Calculated properties

[r²SCAN+rVV10] hexagonal MoP(101̄1) grown on monoclinic MoTe₂(001): work of separation = 1.20 J/m², shortest distance across = 2.64 Å, contact potential = -0.52 eV
[r²SCAN+rVV10] cubic CoSi(110) grown on hexagonal MgB₂(101̄1): work of separation = 2.50 J/m², shortest distance across = 1.97 Å, contact potential = 1.49 eV
[r²SCAN+rVV10] La(111) on PtSi(011) (MnP structure) (remark: this method failed its lab check): work of separation = 3.05 J/m², work of adhesion (at most twice the metal's surface energy) = 1.70 J/m², contact angle = 0 degrees
[r²SCAN+rVV10] Fm-3m Co2FeGa(111) on P-3m1 HfS2(0001) (remark: this method failed a lab check: work of separation): work of separation = 1.51 J/m²
[r²SCAN+rVV10] CuZn(110)/Al-ended 211 MAX-type V₂AlC(0001) stack: work of separation = 2.80 J/m², work of adhesion (at most twice the metal's surface energy) = 2.80 J/m², contact angle = 43 degrees, spacing = 2.17 Å
[r²SCAN+rVV10] cubic InP(100) grown on tetragonal BaCu₂O₂(001): work of separation = 2.15 J/m², shortest distance across = 1.62 Å, interface dipole = 3.36 eV
[r²SCAN+rVV10] C15 PrPt₂(110) grown on tetragonal CuAlSe₂(110) (remark: this method failed a lab check: work of separation): work of separation = 1.82 J/m²
[r²SCAN+rVV10] B3 BeTe(110) grown on tetragonal ZnGeAs₂(110): work of separation = 1.35 J/m², shortest distance across = 2.20 Å, interface dipole = -0.17 eV